Mg₂Si(111) on top of ZnO(112̄0) was studied in r²SCAN+rVV10, where its interface separation energy equals 1.75 J/m2, its shortest interatomic distance across the interface equals 1.93 Å and its interface dipole potential step ΔV equals -1.49 eV.
Within r²SCAN+rVV10, Cu₃Sn(100) on top of SrCaGe(001) is found to have a shortest interatomic distance across the interface of 2.48 Å and an interface dipole potential step ΔV of 2.44 eV.
Within r²SCAN+rVV10, MgAl₂Se₄(0001) on top of ZnSe(111)A is found to have an interface separation energy of 0.342 J/m2, a shortest interatomic distance across the interface of 2.99 Å and an interface dipole potential step ΔV of -0.688 eV.
RuAl(100) on top of TeO₂(101) was studied in r²SCAN+rVV10 (remark: this method failed a lab check: work of separation), where its interface separation energy equals 2.30 J/m2.
Cmcm Zr3AlN(001) on I-42m Cu2ZnSiTe4(001) was studied in r²SCAN+rVV10 with HSE06 band edges (remark: this method failed a lab check: a barrier's change between two metals on one substrate), where its Schottky barrier height for electrons equals 0.635 eV and its Schottky barrier height for holes equals 0.243 eV.
Pm-3m BaSnO3(110) on I-42d CuInSe2(110) was studied in r²SCAN+rVV10, where its interface separation energy equals 1.29 J/m2, its shortest interatomic distance across the interface equals 2.21 Å and its interface dipole potential step ΔV equals -0.449 eV.
the MoO₃(100)/cubic CdS(100) heterojunction was studied in r²SCAN+rVV10 with HSE06 band edges, where its valence band offset E_v(film) − E_v(substrate) equals -1.89 eV and its conduction band offset E_c(film) − E_c(substrate) equals -0.796 eV.
PtSTe on PtTe2 was studied in r²SCAN+rVV10 with HSE06 band edges, where its conduction band offset E_c(top layer) − E_c(bottom layer) equals 0.0767 eV.
Within HSE06 with r²SCAN's spin-orbit shift, a PbI₂/GaSe heterobilayer is found to have a computed energy gap of the bottom layer of 2.98 eV and a computed energy gap of the top layer of 2.54 eV.
Within a dielectric-dependent hybrid+SOC, the junction between β-AlGa₀.₇₅In₀.₂₅O₃ and β-Ga₁.₅Al₀.₅O₃, (2̄01) orientation, at the in-plane lattice constant of β-Ga₂O₃ is found to have a conduction band offset E_c(second layer) − E_c(first layer) of -0.313 eV, a computed energy gap of the first layer of 5.75 eV and a computed energy gap of the second layer of 5.41 eV.
Within r²SCAN+rVV10, MgAl₂O₄(111) on top of NiFe₂O₄(011) [spinel (111)], coincidence cell 3 is found to have an interface separation energy of 2.40 J/m2, a shortest interatomic distance across the interface of 1.73 Å and an interface dipole potential step ΔV of -2.73 eV.
Within r²SCAN+rVV10, Ag(100) on top of Ba₃Nb₂O₈(011̄5), coincidence cell 4 is found to have a shortest interatomic distance across the interface of 2.33 Å and an interface dipole potential step ΔV of 0.967 eV.
Within HSE06+SOC, the junction between ZnSe and ZnTe₀.₃₇₅S₀.₆₂₅, (001) orientation, at the in-plane lattice constant of ZnSe is found to have a conduction band offset E_c(second layer) − E_c(first layer) of 0.138 eV, a valence band offset E_v(first layer) − E_v(second layer) of -0.431 eV, a computed energy gap of the first layer of 2.32 eV and a computed energy gap of the second layer of 2.03 eV.
B₂AsP (I4̄2d, no. 122) was studied in HSE06, where its computed min. direct gap equals 2.05 eV and its computed band gap with SOC equals 1.82 eV.
Within r²SCAN+rVV10, TiSi(210) on top of ZnAl₂S₄(100) (remark: this method failed a lab check: work of separation) is found to have an interface separation energy of 1.08 J/m2.
HfSiS(001) on top of RbCl(100), coincidence cell 2 was studied in r²SCAN+rVV10, where its shortest interatomic distance across the interface equals 3.40 Å and its interface dipole potential step ΔV equals 0.279 eV.
Within r²SCAN, the a-SiO₂/polonium oxide/a-HfO₂ heterostructure (remark: a learned potential made the glass) is found to have a thickness increase of 3.13 Å.
Within r²SCAN+rVV10, LiZnP(110) on top of BAs(110) is found to have an interface separation energy of 1.04 J/m2, a shortest interatomic distance across the interface of 1.97 Å and an interface dipole potential step ΔV of -1.56 eV.
Within r²SCAN+rVV10, MoO₃(100) on top of NaMgF₃(010) is found to have an interface separation energy of 0.410 J/m2, a shortest interatomic distance across the interface of 2.25 Å and an interface dipole potential step ΔV of -0.856 eV.
a Ta₃Nb gate on amorphous HfO₂ was studied in r²SCAN (remark: a learned potential made the glass; this method failed a lab check: effective work function on HfO₂), where its gate electrode EWF equals 3.73 eV.
Within r²SCAN+rVV10, Sr₃(AsO₄)₂ (R3̄m, no. 166) is found to have a magnetic moment per atom of 0.00 μB per atom.
an AlOCl/In2Se3-oct heterobilayer was studied in HSE06 with r²SCAN's spin-orbit shift, where its computed energy gap of the bottom layer equals 1.50 eV and its computed energy gap of the top layer equals 7.51 eV.
Within r²SCAN+rVV10, PbTi₃O₇(001) on top of GaP(111)B, coincidence cell 2 is found to have an interface separation energy of 1.19 J/m2, a shortest interatomic distance across the interface of 1.89 Å and an interface dipole potential step ΔV of -0.0619 eV.
Within r²SCAN+rVV10 with HSE06 band edges, P4/nmm TaMoN(001) on Cm B4C(010) (remark: this method failed a lab check: a barrier's change between two metals on one substrate) is found to have a Schottky barrier height for electrons of 2.61 eV and a Schottky barrier height for holes of 1.18 eV.